First-principles data

Compound & Symmetry & System & Theory & Result \\
\hline
CdZnTe2 & P-4m2 & - & DFT (PBE) & hole mass (harmonic mean over directions) 0.136 m_e \\
TiSn2Si3O12 & P2, no. 3 & +1% biaxial strain in the (100) plane & DFT (r2SCAN) & mean electron mass 0.89 electron masses \\